Within r2SCAN, a Mg-for-In substitution (site 1 of 2) in In2GaAlAs4 (P3m1) (1 in 8) is found to have an a of 4.127 angstrom, a c lattice constant of 13.78 angstrom, an average nearest-neighbor distance at the 4-coordinate dopant site of 2.558 angstrom and a lattice volume change on a per-atom basis of -0.766 %.
A Ta-for-Nb substitution (next to 3 Hf, 3 Mo and 6 Nb) in Hf3Nb2Mo3C4 (P3m1) (16.7% Ta) was studied in r2SCAN, where its a equals 3.130 angstrom, its c lattice constant equals 19.96 angstrom, its average nearest-neighbor distance at the 12-coordinate dopant site equals 3.090 angstrom and its lattice volume change on a per-atom basis equals -0.073 %.
Within r2SCAN, Ca3MgO4 (Pmmm) is found to have an a of 3.284 angstrom, a cell parameter along the b axis of 4.700 angstrom and a c lattice constant of 6.607 angstrom.
Within r2SCAN, Au substituting for Ag in orthorhombic AgCNS (Pnnm) (1 in 8) is found to have an a of 7.097 angstrom, an average distance from the dopant site to its nearest neighbor of 1.989 angstrom and a lattice volume change on a per-atom basis of -0.702 %.